optB88-vdW on rev-vdW-DF2 geometries predicts that an ordered monolayer of the aminosilane C14H16F17NSi (O-H* + R-SiMe2(NMe2) → O-SiMe2R* + HNMe2, R = 1H,1H,2H,2H-perfluorodecyl) on α-quartz SiO2(0001) surface with a geminal silanol density of 9.7 nm⁻² (remark: not checked against measurements; a small difference, which magnifies errors) has an incremental reaction energy per added molecule (1.95 → 2.44 nm⁻², negative if exothermic) of -1.5 eV and an incremental reaction energy per added molecule (2.44 → 3.25 nm⁻², negative if exothermic) of 2.3 eV.
RPBE//r2SCAN+rVV10 predicts that the reaction Br(g) → Br(surface) on RuAl(110) slab, initially bare, with Br surface coverage of 12.0 atoms per square nanometre (surface unit cell of 1.00 nm²) (remark: r2SCAN+rVV10 missed its lab check; a rebuilt layer, which a real surface needn't reach; r2SCAN+rVV10's magnetism here may be an artefact) has a mean energy change of the reaction on going from zero to this coverage of -2.23 eV.
r²SCAN predicts that P on Si's site next to interstitial N in 4H-SiC [P63mc] (4H polytype, charge 0, Cs symmetry, local vibrational mode: the 3rd highest of 3, mostly of atoms other than the defect's N and P, in a phonon gap) has a mode KE fraction on one C (1.82 Å from defect P) of 0.42, a kinetic energy fraction of the mode localized on a C atom near the defect of 0.17, a mode kinetic energy fraction on the defect P of 0.07 and a mode KE fraction on one Si (1.97 Å from defect N) of 0.03.
transition-state theory on r2SCAN+rVV10 predicts that the reaction Hf(NMe2)4 → Hf(NMe2)3* + NMe2* (Hf(NMe2)4 = tetrakis(dimethylamido)hafnium) at a full inhibitor layer of thiophene (bound by thiophene → C4H3S* + ½ H2; 4.7 per nm²), less one molecule per cell, on bare (111) face of copper (1.48 nm² surface unit cell, gas-phase pressure of 10 Pa) (remark: not checked against measurements; a surface atom is drawn up, over an unknown barrier; an unconfirmed saddle; the inhibitors move aside, over an unknown barrier; the product can fall back, so it assumes a further step that takes 1 s; with estimated vibrations) has a log10 of the net rate per site in s⁻¹ at 150 °C, ignoring competing reactions of -32.1, a log10 of the net rate per site in s⁻¹ at 250 °C, ignoring competing reactions of -29.5 and a log10 of the net rate per site in s⁻¹ at 350 °C, ignoring competing reactions of -27.7.
r2SCAN ΔSCF gives the H_i-Si_Ga associate in CuAu-I ordered In0.5Ga0.5As [P-4m2, #115] (In and Ga in alternate (001) planes (the real alloy is mostly random), charge 0, atom: As with 1 Ga at 2.47 Å, 2 In at 2.62 Å and 1 Si at 2.95 Å, 2.9 Å from the defect) (remark: such values missed their lab check; one k-point can split like atoms by about 0.3 eV) an As 3d BE shift vs. pristine crystal of -0.33 eV, an As 3d BE shift due to initial-state effects, relative to the perfect lattice of -0.25 eV and a final-state contribution to the As 3d core-level shift relative to the perfect crystal of -0.08 eV.
LAK on r2SCAN geometries predicts that an O atom (bonded to 3 In; 3.75 Å from the defect) at an O vacancy (charge +2; the missing O was bonded to 2 In and 1 Zn; nearest metals Zn at 2.8 Å, In at 2.9 Å, Zn at 3.2 Å, In at 3.3 Å and Ga at 3.6 Å) in a-InGaZnO4 at a low density of 5.53 g/cm³ (remark: such values missed their lab check; a learned potential made the glass) has a C_Q (e²qQ/h) of ¹⁷O of 4.00 MHz.
RPBE//r2SCAN+rVV10 predicts that the etch step HCl(g) → Cl (on 1 Mo) + H (on 2 Mo) (HCl splitting its H-Cl bond, starting over Mo and S) on monolayer MoS2, with one top S in 16 missing (surface unit cell of 1.40 nm²) (remark: not checked against measurements) has a barrier height measured from the adsorbed state of 1.01 eV, a transition-state energy relative to the separated reactants of 1.12 eV, a reverse barrier of 0.35 eV and a maximum energy climb along the reaction path, from any state to a later one of 1.12 eV.
r²SCAN gives O in place of N in the a-Al2O3 stack between TiN(001) electrodes, with an added 5.2 O/nm² (4.3 Å deep in the electrode from interface 1, site with 6 Ti nearest neighbours, areal density 8.6×10¹³ cm⁻²) (remark: one site in one model) a shortest bond distance from the O atom, to a neighboring Ti of 2.17 angstrom and a net Bader charge of the O atom of -1.47 e.